First-principles data

InGaZnO4, recoiling O atom, layered, Ga/Zn-ordered structure, axes b < a < c, bonded to 2 Ga and 2 Zn, 182-atom cell at 0 K, kicked about 3° off [010], 33° from pointing at a bonded neighbour, on a line that passes 0.2 Å from the O atom 3.3 Å ahead, one trajectory after a recoil of 17.2 eV
functional: r2SCAN molecular dynamics
remark: may be off, as a trajectory didn't conserve energy well
closest approach between any two indium atoms in the cell: 3.14 Å
shortest In-O interatomic distance in the supercell during the trajectory: 1.99 Å
shortest In-Zn interatomic distance in the supercell during the trajectory: 3.03 Å
closest approach between any two oxygen atoms in the cell: 1.33 Å
shortest O-Zn interatomic distance in the supercell during the trajectory: 1.39 Å
closest approach between any two zinc atoms in the cell: 2.51 Å

m-hafnium oxide, Te_O, charge -1, spin 1/2, on the O site with 3 Hf at a mean 2.08 Å, about C1 symmetry, nucleus: Hf with 6 O at 2.10 to 2.24 Å and 1 Te at 2.58 Å, with the most spin
functional: DFT-HSE06
remark: hardly checked against measurements for such a metal; the orbital term is left out, and may be large; the isotropic part lacks core polarization
isotropic hyperfine coupling constant of ¹⁷⁷Hf: -26.4 MHz
¹⁷⁷Hf anisotropic hyperfine parameter b (A∥ = a + 2b): -7.52 MHz

CCO adsorbed on Mo(321) precovered with 18.9 O per nm², 1.11 nm² cell
functional: optB88-vdW//rev-vdW-DF2
remark: the same calculation in rev-vdW-DF2 missed its lab check on clean surfaces; the surface itself rearranges; the layer rearranges into a lower form than its reference; an adsorbed state may be short-lived; may include a further rebuilding of the surface
formation energy referenced to gas-phase CH4, H2O and H2: 4.74 eV
adsorption energy difference from the bare surface (positive if weaker): 3.24 eV

surface step Rh(CH2CHCH2)2* + O* → Rh(CH2CHCH2)(CH2CHCH)* + OH* on the (100) face of rhodium
functional: harmonic transition-state theory on RPBE//rev-vdW-DF2
log10 of the site-normalized forward rate constant in s⁻¹ at unit coverages, 200 °C: 4.6
log10 of the site-normalized forward rate constant in s⁻¹ at unit coverages, 300 °C: 6.0
log10 of the site-normalized forward rate constant in s⁻¹ at unit coverages, 400 °C: 7.0
log10 of the reverse rate constant in s⁻¹ at 300 °C, per site at unit coverages: 3.8